{"compound": "m-hafnia", "method": "r²SCAN", "energy given off on taking up solid Si [eV per Si atom]": 0.00, "mass that the first step takes up as Si [%]": 0.0}